Lu2CS [P63/mmc] / DFT-HSE06 / G_H: 89.27 GPa / E_Hill: 213.9 GPa / elastic constant C11: 241.8 GPa / elastic constant C12: 60.29 GPa / elastic constant C13: 49.80 GPa / elastic constant C33: 259.9 GPa
Fe2Al3Ga [C2] / DFT-HSE06 / average electron effective mass: 1.06 m₀